DFT results

- tetragonal Ni-Pt-Zn compound Ni₂PtZn [P4/mmm]: DFT (r2SCAN) ħω_p 5.88 eV, √⟨v_F²⟩ 5.07 ×10⁵ m/s, ρ0λ product 8.78 ×10⁻¹⁶ Ω m², minimum plasma energy ħω_p 5.45 eV, max. plasma freq. 6.08 eV, ρ × λ (best axis) 8.42 ×10⁻¹⁶ Ω m²
- YPdCu4 [F-43m]: DFT (r2SCAN) absorptive part of the interband relative permittivity at 0.5 eV 85, absorptive part of the interband relative permittivity at 0.75 eV 50, absorptive part of the interband relative permittivity at 1 eV 48, absorptive part of the interband relative permittivity at 1.25 eV 20, absorptive part of the interband relative permittivity at 1.5 eV 13, absorptive part of the interband relative permittivity at 2 eV 15
- hexagonal Y₃Mg₃IrPdCu [P6̄]: DFT (r2SCAN) single-crystal elastic constant C11 102 GPa, single-crystal elastic constant C12 57.1 GPa, single-crystal elastic constant C13 66.6 GPa, single-crystal elastic constant C33 102 GPa, single-crystal elastic constant C44 34.4 GPa
- CuRuO3F [P-1]: DFT (r2SCAN) K/μ 2.00, longitudinal sound velocity 5.62 km/s, transverse sound velocity 3.08 km/s, vm 3.43 km/s, θD 453 K, κL,min 1.3 W/(m·K)
- tetragonal Ba-Ca-La compound Ba₂CaLa [P4mm]: DFT (r2SCAN) unscreened Drude plasma energy 1.20 eV, first (lowest) plasmon energy 7.67 eV, plasmonic quality factor −ε1/ε2 at 633 nm 0.48, percentage of solar radiation absorbed by an opaque slab 42 %, visible transmittance T_vis at a film thickness of 10 nm 43 %, width of the hyperbolic region 0.00 eV
- rhombohedral RbCeTe₂ (rubidium cerium telluride) [R3̄m]: r2SCAN+rVV10 bulk modulus B 29 GPa
- monoclinic CoTcO₅ (cobalt technetium oxide) [C2/c]: r2SCAN+U shortest Tc–O distance 1.71 Å, shortest Co–O distance 1.76 Å
- NaEuTl2 [Fm-3m]: DFT (r2SCAN) magnitude of the spin contribution to the europium magnetic moment in the presence of SOC 6.86 μB
- tetragonal FeAlO₄ (iron aluminum oxide) [I4₁md]: r2SCAN+U ρλ product along the least favorable axis 125 ×10⁻¹⁶ Ω m²
- tetragonal BaPd₂SnSb (barium palladium tin antimonide) [P4/nmm]: DFT (r2SCAN) width of the hyperbolic region 0.00 eV, mean interband ε″ (800–2500 nm) 26
- orthorhombic Ba₃Hf₂Se₇ (barium hafnium selenide) [Cmmm]: r2SCAN+rVV10 shifted to the HSE06 gap theoretical absorption onset relative to the band gap 0.50 eV, optical absorption edge at 10 μm⁻¹ (direct transitions only) 2.15 eV, absorption coefficient at 589 nm from direct transitions 8.8 per μm, theoretical maximum power conversion efficiency of a 0.5 μm thick solar cell from direct absorption 16.7 %
- olivine manganic phosphate: r2SCAN+U (remark: elastically unstable) single-crystal elastic constant C11 223 GPa, single-crystal elastic constant C12 67.9 GPa, single-crystal elastic constant C13 97.6 GPa, single-crystal elastic constant C22 169 GPa, single-crystal elastic constant C23 52.7 GPa, single-crystal elastic constant C33 164 GPa
- C7H5BrO2 [P21/c]: r2SCAN+rVV10 shifted to the HSE06 gap optical absorption edge at 1 μm⁻¹ (direct transitions only) 3.26 eV, theoretical absorption onset relative to the band gap 0.06 eV, optical absorption edge at 10 μm⁻¹ (direct transitions only) 3.32 eV, absorption coefficient at 589 nm from direct transitions 0.00 per μm, theoretical maximum power conversion efficiency of a 0.5 μm thick solar cell from direct absorption 2.4 %
- orthorhombic Ta-Nb-W compound Ta₅NbW₆ [Immm]: DFT (r2SCAN) real part of the dielectric function at 633 nm -3.5, dielectric loss factor ε″ at 633 nm wavelength 15
- tetragonal Ca₃LaSi₈ (calcium lanthanum silicide) [P4̄m2]: DFT (r2SCAN) reflectance (λ = 450 nm) 44 %, reflectance (λ = 550 nm) 47 %, reflectance (λ = 633 nm) 52 %, reflectance (λ = 650 nm) 53 %
- cubic Mg-Au-Zn compound MgAu₂Zn [Fm3̄m]: DFT (r2SCAN) shortest Au–Zn distance 2.77 Å, shortest Mg–Au distance 2.77 Å
- cubic Tl₆MnBr₈ (thallium manganese bromide) [Fm3̄m]: r2SCAN+U+rVV10 shortest Mn–Br distance 2.73 Å, shortest Tl–Br distance 3.26 Å
- orthorhombic La₂Ni₂Si (lanthanum nickel silicide) [Immm]: DFT (r2SCAN) La 5d PDOS per atom integrated over occupied states 2.3, occupied La 5d band centre relative to EF -2.16 eV, La 4f PDOS per atom integrated over occupied states 0.2, occupied La 4f band centre relative to EF -1.56 eV, Ni 3d PDOS per atom integrated over occupied states 8.8, occupied Ni 3d band centre relative to EF -1.93 eV
- tetragonal Cu₂HgSnS₄ (copper mercury tin sulfide) [I4̄2m]: DFT (r2SCAN) K/μ 2.89, longitudinal sound velocity 4.31 km/s, transverse sound velocity 2.10 km/s, vm 2.36 km/s, θD 253 K, κL,min 0.62 W/(m·K)
- orthorhombic Fe-Co-Sn compound Fe₂CoSn₃ [Cmmm]: DFT (r2SCAN) bulk modulus B 93 GPa
- Ba3Pd3Cu [C2/m]: DFT (r2SCAN) PDOS(EF) of barium 5d orbitals per eV per atom of Ba 0.37, PDOS(EF) of palladium 4d orbitals per eV per atom of Pd 0.087, PDOS(EF) of copper 3d orbitals per eV per atom of Cu 0.072
- ScMg3Pd2 [Fd-3m]: DFT (r2SCAN) ⟨V_Bader⟩(Sc) 11.0 Å^3, ⟨V_Bader⟩(Mg) 8.5 Å^3, ⟨V_Bader⟩(Pd) 38.8 Å^3
- monoclinic C₂₂H₁₄Cl₂F₄N₆O₂Zn [C2]: r2SCAN+rVV10 principal EFG component Vzz at the Zn site -3.50 ×10²¹ V/m², quadrupole asymmetry parameter for zinc 0.04, absolute value of the nuclear quadrupole coupling constant of zinc 10.3 MHz, max. NQR freq. (Zn) 3.10 MHz, principal EFG component Vzz at the O site -15.4 ×10²¹ V/m², quadrupole asymmetry parameter for oxygen 0.10
- orthorhombic Ba₂GeSi [Amm2]: DFT (r2SCAN) real part of the dielectric function at 633 nm 13, dielectric loss factor ε″ at 633 nm wavelength 9.3